First-principles data

* MgCr3O6 (Cmmm): PBE+U magnetic moment 0.8 μB/atom
* HfCrN2 (P-3m1): DFT-PBEsol magnetic moment 0.6 μB/atom